Formula, Space group, Theory, Remark, Result
Mn7Rh8P, Pm-3m, r2SCAN+rVV10, -, largest atomic magnetic moment 3.95 Bohr magnetons; saturation magnetization 1.65 T; spin polarization ratio at the Fermi energy (absolute value) 59 %; magnetic energy difference ΔE = E_other − E_FM (lowest-energy other order) 30 meV per magnetic atom
V8Ru16ZnGe7, Fm-3m, r2SCAN, -, largest atomic magnetic moment 0.83 Bohr magnetons; saturation magnetization 0.17 T; spin polarization ratio at the Fermi energy (absolute value) 96 %; magnetic energy difference ΔE = E_other − E_FM (lowest-energy other order) 12 meV per magnetic atom
Ti4MnN2, Cmcm, r2SCAN, -, largest atomic magnetic moment 2.10 Bohr magnetons; saturation magnetization 0.00 T; spin polarization ratio at the Fermi energy (absolute value) 0.00 %; magnetic energy difference ΔE = E_other − E_FM (lowest-energy other order) -78 meV per magnetic atom
Ti4O3N2, C2/m, r2SCAN, the magnetic order is undecided, largest atomic magnetic moment 0.27 Bohr magnetons; saturation magnetization 0.00 T; spin polarization ratio at the Fermi energy (absolute value) 0.00 %; magnetic energy difference ΔE = E_other − E_FM (lowest-energy other order) -1 meV per magnetic atom
Y2HfSi, P4/mbm, r2SCAN, -, largest atomic magnetic moment 0.53 Bohr magnetons; saturation magnetization 0.03 T; spin polarization ratio at the Fermi energy (absolute value) 7 %; magnetic energy difference ΔE = E_other − E_FM (lowest-energy other order) -68.3 meV per magnetic atom
In2RuO5, C2/m, r2SCAN, -, largest atomic magnetic moment 1.05 Bohr magnetons; saturation magnetization 0.00 T; spin polarization ratio at the Fermi energy (absolute value) 17 %
CsEu2F7, C2/m, r2SCAN+rVV10, the magnetic order is undecided, largest atomic magnetic moment 5.89 Bohr magnetons; saturation magnetization 0.77 T; magnetic energy difference ΔE = E_other − E_FM (lowest-energy other order) 0.0 meV per magnetic atom
Cu3GeO4, C2/m, r2SCAN, the magnetic order is undecided, largest atomic magnetic moment 0.65 Bohr magnetons; saturation magnetization 0.13 T; magnetic energy difference ΔE = E_other − E_FM (lowest-energy other order) 0.2 meV per magnetic atom
Ru2VO7, Cc, r2SCAN+rVV10, -, largest atomic magnetic moment 0.89 Bohr magnetons; saturation magnetization 0.00 T; magnetic energy difference ΔE = E_other − E_FM (lowest-energy other order) -86 meV per magnetic atom
LaMgNiN3, Pmmn, r2SCAN, -, largest atomic magnetic moment 0.70 Bohr magnetons; saturation magnetization 0.29 T; spin polarization ratio at the Fermi energy (absolute value) 89 %; magnetic energy difference ΔE = E_other − E_FM (lowest-energy other order) 18 meV per magnetic atom
InTa2N2, P-3m1, r2SCAN, the magnetic order is undecided, largest atomic magnetic moment 0.11 Bohr magnetons; saturation magnetization 0.05 T; spin polarization ratio at the Fermi energy (absolute value) 58 %
Pd9Pb, P4/mmm, r2SCAN, the magnetic order is undecided, largest atomic magnetic moment 0.44 Bohr magnetons; saturation magnetization 0.14 T; spin polarization ratio at the Fermi energy (absolute value) 51 %; magnetic energy difference ΔE = E_other − E_FM (lowest-energy other order) 0.0 meV per magnetic atom
TiNb2Mn4Zn, P4/mmm, r2SCAN, -, largest atomic magnetic moment 3.20 Bohr magnetons; saturation magnetization 0.00 T; spin polarization ratio at the Fermi energy (absolute value) 0.00 %
YCrNbO6, P4/nmm, r2SCAN+U, the magnetic order is undecided, largest atomic magnetic moment 1.52 Bohr magnetons; saturation magnetization 0.19 T; spin polarization ratio at the Fermi energy (absolute value) 60 %; magnetic energy difference ΔE = E_other − E_FM (lowest-energy other order) 0.0 meV per magnetic atom
TiMn2Rh, I4/mmm, r2SCAN, -, largest atomic magnetic moment 3.56 Bohr magnetons; saturation magnetization 0.00 T; spin polarization ratio at the Fermi energy (absolute value) 0.00 %; magnetic energy difference ΔE = E_other − E_FM (lowest-energy other order) -64 meV per magnetic atom
NaFe4In2SbO12, Pmma, r2SCANh, -, largest atomic magnetic moment 3.88 Bohr magnetons; saturation magnetization 0.00 T; magnetic energy difference ΔE = E_other − E_FM (lowest-energy other order) -225 meV per magnetic atom
SrCu3O3, C2/m, r2SCAN, -, largest atomic magnetic moment 0.51 Bohr magnetons; saturation magnetization 0.00 T; spin polarization ratio at the Fermi energy (absolute value) 0.00 %; magnetic energy difference ΔE = E_other − E_FM (lowest-energy other order) -89 meV per magnetic atom
Fe3WO6, Pa-3, r2SCAN+U, -, largest atomic magnetic moment 3.37 Bohr magnetons; saturation magnetization 0.00 T; magnetic energy difference ΔE = E_other − E_FM (lowest-energy other order) -32 meV per magnetic atom
CoPd5CuGaS2, I-4m2, r2SCAN, the magnetic order is undecided, largest atomic magnetic moment 1.90 Bohr magnetons; saturation magnetization 0.19 T; spin polarization ratio at the Fermi energy (absolute value) 11 %; magnetic energy difference ΔE = E_other − E_FM (lowest-energy other order) 9 meV per magnetic atom
CuIn2GeO6, Amm2, r2SCAN, the magnetic order is undecided, largest atomic magnetic moment 0.68 Bohr magnetons; saturation magnetization 0.03 T; spin polarization ratio at the Fermi energy (absolute value) 41 %; magnetic energy difference ΔE = E_other − E_FM (lowest-energy other order) -1 meV per magnetic atom
K4RuO4, I4/m, r2SCAN, -, largest atomic magnetic moment 1.85 Bohr magnetons; saturation magnetization 0.28 T
YMnGa, P4/nmm, r2SCAN, -, largest atomic magnetic moment 3.85 Bohr magnetons; saturation magnetization 0.00 T; spin polarization ratio at the Fermi energy (absolute value) 0.00 %; magnetic energy difference ΔE = E_other − E_FM (lowest-energy other order) -210 meV per magnetic atom
Mn2Te2Se, C2/m, r2SCAN+rVV10, -, largest atomic magnetic moment 4.12 Bohr magnetons; saturation magnetization 0.03 T; spin polarization ratio at the Fermi energy (absolute value) 2 %; magnetic energy difference ΔE = E_other − E_FM (lowest-energy other order) -46 meV per magnetic atom
Li15Mn4O(PO4)3P4, P-42m, HSE06, -, largest atomic magnetic moment 4.18 Bohr magnetons; saturation magnetization 0.00 T; magnetic energy difference ΔE = E_other − E_FM (lowest-energy other order) -369 meV per magnetic atom